* Ba2Ir2AlIn7 [P2/m]: HISS D(E) averaged from about 0.4 eV below to about 0.4 eV above EF 0.255 states/eV per atom, mixing energy relative to BaIrIn4 and BaIrAl4 in the Pmma structure -39.11 meV per atom
* tetragonal NbZr4C5 [I4/mmm], W incorporated on the Zr sublattice (site 2 of 2), dopant: W, 25%: PBEsol D(E) averaged from about 0.4 eV below to about 0.4 eV above EF 0.324 states/eV per atom
* Ti8Al2C3N3 [P-3m1], O substituting for N (site 2 of 2), 16.7% O: PBEsol D(E) averaged from about 0.4 eV below to about 0.4 eV above EF 0.359 states/eV per atom
* NbMo3S2Se6 [P-6m2], As substituting for Se (site 3 of 3), 1 in 18: rVV10 D(E) averaged from about 0.4 eV below to about 0.4 eV above EF 0.365 states/eV per atom
* monoclinic Ni2CoPtGe4 [Pm]: LDA D(E) averaged from about 0.4 eV below to about 0.4 eV above EF 0.359 states/eV per atom
* trigonal Pt2Ti2Se5Te3 [P3m1]: rVV10 D(E) averaged from about 0.4 eV below to about 0.4 eV above EF 0.545 states/eV per atom, spin polarization near the Fermi level 9.18 %, maximum spin magnetic moment on a single atom 0.195 μ_B
* hexagonal Rh6SrAs4 [P-6m2], neutral vacancy on the Rh sublattice (11-fold site), 33 atoms per supercell: PBEsol D(E) averaged from about 0.4 eV below to about 0.4 eV above EF 0.460 states/eV per atom
* trigonal Zr10Si7 [P-31m], Hf incorporated on the Zr sublattice (site 1 of 3), 1 out of 30: PBEsol D(E) averaged from about 0.4 eV below to about 0.4 eV above EF 0.612 states/eV per atom
* BiPd5Se2, Sb incorporated on the Bi sublattice in a sheet, 1 out of 4: optB88-vdW D(E) averaged from about 0.4 eV below to about 0.4 eV above EF 0.578 states/eV per atom
* rhombohedral Bi2PtSe [R-3m], Cl incorporated on the Se sublattice, 1 out of 7: PBEsol D(E) averaged from about 0.4 eV below to about 0.4 eV above EF 0.475 states/eV per atom
* rhombohedral Fe3VZn2O8 [R-3m], F incorporated on the O sublattice (next to 3 Fe and 1 Zn), 1 out of 16: r²SCAN (remark: doubtful: the cells may differ in a second way, such as a distortion that only some of them made, so their differences needn't come from the stated change) D(E) averaged from about 0.4 eV below to about 0.4 eV above EF 0.361 states/eV per atom, spin polarization near the Fermi level -10.14 %, net spin magnetization integrated over the cell 31.95 μ_B, maximum spin magnetic moment on a single atom 4.002 μ_B
* hexagonal Sc2NS [P63/mmc], neutral N-on-S antisite, 32 atoms per supercell: AM05 D(E) averaged from about 0.4 eV below to about 0.4 eV above EF 0.344 states/eV per atom
* Ru3NiAl4 [I4/mmm], neutral Al vacancy, 32-atom cell: HISS D(E) averaged from about 0.4 eV below to about 0.4 eV above EF 0.373 states/eV per atom
* monoclinic Sn2Pd3Au2 [C2/m]: r²SCAN D(E) averaged from about 0.4 eV below to about 0.4 eV above EF 0.339 states/eV per atom
* trigonal Pt3TiSe8 [P-3m1], neutral vacancy on the Se sublattice (site 2 of 4), 36 atoms per supercell: r²SCAN (remark: doubtful: the average over energy may be far from the value at the Fermi level itself, and can even change the other way) D(E) averaged from about 0.4 eV below to about 0.4 eV above EF 0.290 states/eV per atom
* rocksalt tantalum(IV) carbide, Al incorporated on the Ta sublattice, dopant: Al, 3.7%: HSE06 (remark: doubtful: the cell isn't fully relaxed) D(E) averaged from about 0.4 eV below to about 0.4 eV above EF 0.242 states/eV per atom
* hexagonal Al5InCaBa4 [P-6m2]: BEEF-vdW D(E) averaged from about 0.4 eV below to about 0.4 eV above EF 0.630 states/eV per atom
* tetragonal Sn2Ru [I4/mcm], Fe incorporated on the Ru sublattice, 1 out of 8: LDA D(E) averaged from about 0.4 eV below to about 0.4 eV above EF 0.672 states/eV per atom, spin polarization near the Fermi level -11.70 %, net spin magnetization integrated over the cell 2.246 μ_B, maximum spin magnetic moment on a single atom 2.010 μ_B
* trigonal Bi2ZrHf3P2 [P3m1]: SCAN D(E) averaged from about 0.4 eV below to about 0.4 eV above EF 0.303 states/eV per atom
* L21 AlCo2Ta, Pd incorporated on the Al sublattice, 1 out of 8: BEEF-vdW D(E) averaged from about 0.4 eV below to about 0.4 eV above EF 0.504 states/eV per atom, spin polarization near the Fermi level 30.82 %, net spin magnetization integrated over the cell 12.99 μ_B, maximum spin magnetic moment on a single atom 0.922 μ_B
* monoclinic Ni3PdPt4Ge8 [Cm], Co incorporated on the Ni sublattice (site 3 of 3), 1 out of 6: r²SCAN D(E) averaged from about 0.4 eV below to about 0.4 eV above EF 0.279 states/eV per atom
* Ba3SnN [Pm-3m], neutral Sn interstitial, 40-atom cell: PBEsol D(E) averaged from about 0.4 eV below to about 0.4 eV above EF 0.760 states/eV per atom
* monoclinic Zr2HfSe3Te3 [Cm]: LDA D(E) averaged from about 0.4 eV below to about 0.4 eV above EF 0.264 states/eV per atom
* tetragonal NiIrO4 [I41md], S incorporated on the O sublattice (next to 2 Ir and 1 Ni), 1 out of 16: PBEsol D(E) averaged from about 0.4 eV below to about 0.4 eV above EF 0.616 states/eV per atom, spin polarization near the Fermi level -0.02 %, net spin magnetization integrated over the cell 3.209 μ_B, maximum spin magnetic moment on a single atom 0.911 μ_B
* L12 Pt3Fe, Li incorporated on the Pt sublattice, 1 out of 24: PBEsol (remark: not the ground state) D(E) averaged from about 0.4 eV below to about 0.4 eV above EF 1.024 states/eV per atom, spin polarization near the Fermi level -41.89 %, net spin magnetization integrated over the cell 33.73 μ_B, maximum spin magnetic moment on a single atom 3.258 μ_B
* trigonal Zr2O [P-3m1], C incorporated on the O sublattice, 1 out of 9: rMS-RPBEl D(E) averaged from about 0.4 eV below to about 0.4 eV above EF 0.455 states/eV per atom
* Rh12Ti3Al [Fmm2]: PBEsol D(E) averaged from about 0.4 eV below to about 0.4 eV above EF 0.988 states/eV per atom, mixing energy relative to Rh3Al and Rh3Ti in the Pmmn structure 4.265 meV per atom
* cubic Al7Ta [Fm-3m], neutral vacancy on the Al sublattice (next to 12 Al), 64 atoms per supercell: PBEsol D(E) averaged from about 0.4 eV below to about 0.4 eV above EF 0.619 states/eV per atom
* tetragonal SnIn2Au4Sb [I4/mmm], Pb incorporated on the Sn sublattice, 1 out of 4: r²SCAN D(E) averaged from about 0.4 eV below to about 0.4 eV above EF 0.385 states/eV per atom
* orthorhombic Sn3Mg4Sr2Ge [C222]: PBEsol D(E) averaged from about 0.4 eV below to about 0.4 eV above EF 0.252 states/eV per atom
* WFe4Zn [F-43m], Mn substituting for Fe, 1 in 16: PBEsol D(E) averaged from about 0.4 eV below to about 0.4 eV above EF 0.978 states/eV per atom, spin polarization near the Fermi level -10.21 %, net spin magnetization integrated over the cell 20.87 μ_B, maximum spin magnetic moment on a single atom 1.557 μ_B
* monoclinic Ti8Si2CN3 [Cm]: HSE06 D(E) averaged from about 0.4 eV below to about 0.4 eV above EF 0.346 states/eV per atom, mixing energy relative to Ti4SiN2 and Ti4SiC2 in the Cmcm structure -8.361 meV per atom